KBeAs [P6<sub>3</sub>/mmc]; r2SCAN+rVV10; volume: 22.3 Å³/atom
LiLaI<sub>2</sub> [P3m1]; r2SCAN+rVV10; magnetic moment: 0.00 μB/atom